DFT results

Ba3 O9 Sn1 Ti2 (Cm, no. 8) by MACE-MPA-0 (machine-learned potential) → enthalpy of formation -2.92 eV/atom
polar orthorhombic HfO2 (Pca21, no. 29), biaxial ε_∥ = +1.5%, (001) plane by DFT-HSE06 → computed energy gap 5.97 eV [observed: unstrained HfO2 (monoclinic, P21/c): band gap 5.8 eV]
cubic PbTiO3 (Pm-3m) by DFT-PBEsol → hole effective mass (harmonic mean over directions) 0.415 m_e
Mo1 Se1 Te1, freestanding sheet by AM05 (remark: doubtful) → electron affinity 4.75 eV
C1 Ge1 Si1 Sn1 (P3m1, no. 156) by PW91 → near-Fermi-level density of states (DOS, window half-width ≈ 0.2 eV) 0.067 states/eV per atom
As1 Na1 S1 Se1 (R3m, no. 160) by HSE06@PBE → computed energy gap 1.55 eV
F3 Pd4 S5 (Imm2, no. 44) by DFT-r2SCAN → near-Fermi-level density of states (DOS, window half-width ≈ 0.4 eV) 0.478 states/eV per atom
Ge1 Na2 O3 (Cmc21, no. 36), biaxial ε_∥ = -1.5%, (001) plane by DFT-r2SCAN (remark: doubtful) → hole effective mass (harmonic mean over directions) 3.493 m_e
CoPd2NiGe4 (Pm), +1.5% uniaxial strain along [001] by DFT (LDA) → lattice parameter a 5.497 Å, lattice constant b 3.365 Å, length of lattice vector c 6.088 Å, ρ 9.157 g/cm^3, average nearest-neighbour interatomic distance 2.375 Å, min. Ni–1NN distance 2.399 Å
half-Heusler HfNiSn (F-43m), -3% uniaxial strain along [111] by DFT-PBE (remark: without LO-TO splitting) → highest Γ-point phonon frequency 241 cm⁻¹
S1 Zn1 (P63/mmc, no. 194) by DFT-PBEsol → ΔE (vs. Cm phase) 293.3 meV atom⁻¹
AgCu2Al3O6 (C2/m), -1.5% biaxial strain in the (001) plane by DFT-PBEsol → hole effective mass (harmonic mean over directions) 1.357 m_e, strain energy 3.407 meV atom⁻¹, mean biaxial stress (tension positive) -3.368 GPa
La2 Mn1 O6 V1 (P4/mmm, no. 123) by PBE+U → computed energy gap 0.00 eV
hcp Au (P63/mmc), +0.8% biaxial strain in the (11-20) plane by PET-OMat-S (machine-learned potential) → strain energy 0.443 meV atom⁻¹, mean biaxial stress (tension positive) 0.504 GPa
Co3 Fe4 Ni1 (I4/mmm, no. 139) by PET-OMat-S (machine-learned potential) → volume per atom 11.5 Å^3/atom
ZrMoSi4 (P2), +0.8% biaxial strain in the (010) plane by DFT-r2SCAN → maximum first-shell bond length around zirconium 3.319 Å, lattice strain perpendicular to the (010) planes -0.290 %